H<sub>2</sub> dissociation (H<sub>2</sub>* → 2 H*) on Mo(110) with 12.5 preadsorbed CO per nm², 1.12 nm² of surface per periodic cell by harmonic transition-state theory on RPBE//rev-vdW-DF2 (remark: getting through the layer probably has a higher barrier) -> log10 of the site-normalized backward rate constant in s⁻¹ at unit coverages, 300 °C 1.0